- Au (R-3m): HSE12s (remark: doubtful: it includes the strain energy of another functional's geometry) energy relative to the fcc structure 13.50 meV/atom